[G0W0 from r²SCAN] InSbTe (Pnma), start: r²SCAN: smallest direct energy gap from single-shot GW with r²SCAN orbitals and eigenvalues = 1.16 eV, lowest direct bandgap relative to the fundamental bandgap (one-shot GW from r2SCAN) = 0.00 eV